compound, symmetry, functional, result
Na5Pr4Ge4O16F, "I-4, tetragonal", r2SCAN, m_e* (DOS) 0.47 mₑ; conduction band effective density of states N_c at 300 K 8.1e+18 cm⁻³; energy difference between the first and second conduction bands 1.48 eV; effective mass of holes 12 mₑ; m_h* (DOS) 13 mₑ; valence band effective density of states N_v at 300 K 1.2e+21 cm⁻³
RbSrCl3, "Pnma, orthorhombic", r²SCAN+rVV10, ΔH_f -2.66 eV atom⁻¹
Ni4Rh4Zn, "I4/mmm, tetragonal", r2SCAN, electric field gradient V_zz at Zn -2.11 ×10²¹ V/m²; Zn quadrupolar asymmetry parameter η_Q 0.00; magnitude of the Zn quadrupole coupling constant 6.23 MHz; Zn NQR frequency ν_NQR (highest line) 1.87 MHz
CaScPu2O8, "P2, monoclinic", r²SCAN+U, average net Bader charge per Ca atom 1.62 e; average net Bader charge per Sc atom 2.16 e; average net Bader charge per Pu atom 2.66 e; average net Bader charge per O atom -1.14 e
Tl2Np2O7, C2/m, r²SCAN+U, maximum sphere-projected spin moment 0.87 μB
Ba4La2Cu7O15, "Cmmm, orthorhombic", r2SCAN, V/N 13.9 Å³/atom
MgPtCuAu, Pmmm, r2SCAN, "absorption cross section per particle volume (C_abs/V) for a small sphere immersed in water, 400 to 700 nm 19 μm²/μm³; absorption cross section per particle volume (C_abs/V) for a small sphere immersed in water, 700 to 1350 nm 3.8 μm²/μm³"
BaYSn2, "P4/mmm, tetragonal", r2SCAN, closest Sn–Sn contact distance 2.94 Å; closest Y–Sn contact distance 3.27 Å; closest Ba–Sn contact distance 3.71 Å